{"formula": "SrLaGaO4 (strontium lanthanum gallate)", "sg": "I4mm", "case": "(100) surface plane, 5.8 Å thick layer", "xc": "LAK", "ionisation energy [eV]": 4.52}